Computed values

Crystal; Space group; System; Method; Remark; Result
β-Si3N4; -; Au atom occupying a Si lattice site, total magnetic moment 2 μB for q = +1 and 1 μB for q = 0; DD-r²SCAN; the spin is unsure; "transition level above valence band (+1/0) 0.85 eV; transition level below conduction band (+1/0) 6.10 eV"
Fe-doped tetragonal (P42/nmc) HfO2 with Fe on 6.25% of cation sites and compensating vacancies on 1.56% of O sites; -; cell and ions relaxed to zero stress, single Hf30Fe2O63 SQS cell; r²SCAN+rVV10; "not checked against measurements; the tetragonal cell is distorted, and is tetragonal only on average"; mean optical permittivity 4.79
gas-phase reaction Al(CH3CH(CH2)CH3)2(MeCp) → Al(CH3CH(CH2)CH3)2 + MeCp; -; -; RPBE//PBE0-D3(BJ); not checked against measurements; reaction enthalpy at 298 K 255.2 kJ/mol
gaseous FeS; -; name: iron monosulfide; binary-encounter-Bethe (BEB) theory on Hartree-Fock orbitals with an ωB97M-V threshold; "not checked against measurements; Hartree-Fock's electronic state may differ from DFT's"; "total electron-impact ionization cross section at 70 eV 6.84 Å²; total electron-impact ionization cross section at 100 eV 6.51 Å²; total electron-impact ionization cross section at 200 eV 5.16 Å²; total electron-impact ionization cross section at 500 eV 3.13 Å²; total electron-impact ionization cross section at 1000 eV 1.95 Å²"
gas-phase reaction ZrCp2I2 → ZrCp2I + I; -; -; a collision-limit estimate on r²SCAN-D4//PBE0-D3(BJ); not checked against measurements; "log10 of an upper bound on the high-pressure rate constant in s⁻¹ (200 °C) -13.6; log10 of an upper bound on the high-pressure rate constant in s⁻¹ (300 °C) -8.2; log10 of an upper bound on the high-pressure rate constant in s⁻¹ (400 °C) -4.5"
free-standing wurtzite (P6_3mc) GaN(0001) slab with 3 cation layers; -; 2 by 2 cell, the positive face taking up 3 F⁻ and the negative face the same number of H⁺ for every 35 Å²; r²SCAN+rVV10; not checked against measurements; "polar displacement in the film's middle as a share of the bulk's (along the bulk's direction) 101 %; polar displacement of the cations relative to the anions in the film's middle (in-plane magnitude) 0.000 Å; polar displacement of the cations relative to the anions in the film's middle (toward the positive face) 0.647 Å"
Ag; -; Ag diffusion via vacancies, path: a nearest-neighbour hop; r2SCAN meta-GGA; -; migration barrier 0.62 eV
Si(001)–Si4O5N2 interface; -; "Si atom (bonded to 1 H at 1.47 Å and 3 Si at 2.33 to 2.34 Å; 1.0 Å into the Si from the interface) in a stack"; HSE06 ΔSCF; "atoms' shifts narrowly missed their lab check; one small model of the interface; the frozen core made Si's shifts 12% too large in test molecules"; core-level Si 2p binding-energy shift (relative to the mean line inside the Si) -0.09 eV
Sb substituting for Si at the coincidence interface of B20 CoSi(001) with Ta-terminated WC-type TaN(0001); -; 1 solute per 1.54 nm², 8:21 surface unit cell match, twist angle 0°, TaN strain -0.5% and -1.5%; r2SCAN meta-GGA; "this method missed its lab check; an idealized interface, with no sites tried inside the TaN; the host has moments that may be an artifact; the interface was relaxed in a higher electronic state; the conductor would break within itself first"; "Rice-Wang change in the work of separation per solute atom (negative if embrittling) (solute on the TaN fracture surface) -1.88 eV; change in the work of separation per area (solute on the TaN fracture surface) -0.20 J/m²"
CH3C(N)N/Cu(111); -; -; RPBE//rev-vdW-DF2; the same calculation in rev-vdW-DF2 missed its lab check; formation energy (against CH4(g), NH3(g) and H2(g)) 5.54 eV
aqueous AlF2(H2O)-OAl(OH)2(H2O) + F⁻ reaction (Al–O cleavage, Al2O3 cluster model); -; 3 additional explicit water molecules, 1 M etchant, pathway in which the metal first binds the incoming group; ωB97M-V/SMD//B3LYP-D4; "this method missed its lab check; includes the metal's uptake of water; the metal may hold too few waters; forms with a further bridge, which can be much lower, were left out"; "electronic energy of the reactant complex relative to the separated reactants -81.8 kJ/mol; electronic energy of the first transition state relative to the separated reactants (Al-F forms and H transfer) -64.7 kJ/mol; electronic energy of the intermediate relative to the separated reactants (with the bond whole and a new group other than water on the metal) -142.4 kJ/mol; electronic energy of the second transition state relative to the separated reactants (Al-O breaks) -105.8 kJ/mol; electronic energy of the product complex relative to the separated reactants -116.7 kJ/mol"
unsupported (112) nanosheet comprising 8 cationic layers of t-Hf0.5Zr0.5O2 (P42/nmc); -; uncapped, 1×2 surface supercell, Hf and Zr each occupying every other cation plane, face indexed on a 3.6 × 3.6 × 5.2 Å lattice; r²SCAN+rVV10; "not checked against measurements; the film left that phase as it relaxed, and what it became depends on the search"; "mean cation Bader charge in cation layer 1 (counted from the surface, mean of both faces) 2.59 e; mean cation Bader charge in cation layer 2 (counted from the surface, mean of both faces) 2.66 e; mean cation Bader charge in cation layer 3 (counted from the surface, mean of both faces) 2.67 e; mean cation Bader charge in cation layer 4 (counted from the surface, mean of both faces) 2.67 e"
the gas-phase reaction HfCl4 + HOSiH2OSiH2OH → Hf(OSiH2OSiH2OH)Cl3 + HCl; -; "second reactant: a molecular model of a pair of neighbouring silanols; surface modeled: silica"; ωB97X-D3(BJ); -; "Hf-Cl distance (reacting bond in the first reactant) 2.31 Å; Hf-Cl Mayer bond order (reacting bond in the first reactant) 1.17; Hirshfeld charge on the Hf in the first reactant 0.66 e; H-O distance (reacting bond in the second reactant) 0.97 Å; H-O Mayer bond order (reacting bond in the second reactant) 0.93"
HfI4 adsorbate on a fluorinated α-Al2O3(0001) slab, 15.3 bridging F atoms/nm²; -; molecular adsorption, coverage 0.73 nm⁻²; r²SCAN+rVV10; -; "shortest nonbonded distance from adsorbate I to surface F 3.58 Å; largest change in Hf-I bond length on adsorption 0.003 Å"
Si(111), with one H on each top Si atom; -; band of the wag of CH2 bonded to C and N (3 modes per cell) at the reacting site after the step Si-H* + Hf(NEtMe)4 → Si-Hf(NEtMe)3* + HNEtMe, 1.2 nm² cell; rev-vdW-DF2; "not checked against measurements; the product may have lower forms"; infrared intensity (per cell, field normal to the surface) 2.6 km/mol
BaMo3Se3; P6_3/m; relaxed using the r2SCAN functional; HSE06 hybrid DFT; -; mean Fermi velocity 6.89 ×10⁵ m/s